{"formula": "BP", "sg": "No. 194", "case": "isolated sheet, 1-layer", "xc": "vdW-DF-cx", "cleavage energy Ecl [J/m2]": 0.46}
{"formula": "(010)-oriented In2Al2BAs5 surface", "sg": "No. 8", "case": "4.0 Å thick film", "xc": "DFT-PBEsol", "theoretical bandgap [eV]": 1.56}
{"formula": "Zr8CN7", "sg": "No. 2", "case": "O dopant on a N site (ON) (site 2 of 4), substitution level 1/14", "xc": "DFT-PBE", "ΔE_sub [eV]": -1.63}
{"formula": "(11-20)-oriented LaNi2Si surface", "sg": "No. 166", "case": "4.0 Å thick film", "xc": "DFT-PBE", "electronic DOS in a window of about ±0.2 eV centered on the Fermi energy [states/eV per atom]": 0.955}